Simulation summary

crystal & symmetry & theory & result \\
\hline
Ag$_{3}$HfCl$_{8}$ & C222, orthorhombic & hybrid DFT (HSE06) & computed E$_{g}$ 0.00 eV \\
LaHCl2 & R3m & r2SCAN+rVV10 & EFG tensor eigenvalue V$_{zz}$ for La 12.0 ×10²¹ V/m²; η of the EFG at La 0.00; unsigned quadrupole coupling constant (QCC) of La 59.5 MHz; maximum lanthanum nuclear quadrupole resonance (NQR) frequency 12.8 MHz; EFG tensor eigenvalue V$_{zz}$ for H -0.42 ×10²¹ V/m²; η of the EFG at H 0.00 \\
La6CoRh & R-3 & DFT (r2SCAN) & CIELAB lightness L* 81; CIELAB a* 1; b* (CIELAB color) 2; colour coordinate C* (CIELAB) 2 \\
NH$_{4}$C$_{2}$HO$_{4}$ & P2$_{1}$/c, monoclinic & r2SCAN+rVV10 & occupation n_2p per C atom 1.9; C 2p-band center vs. VBM (occupied states) -6.34 eV; occupation n_1s per H atom 0.5; H 1s-band center vs. VBM (occupied states) -7.25 eV; occupation n_2p per O atom 4.7; O 2p-band center vs. VBM (occupied states) -3.42 eV \\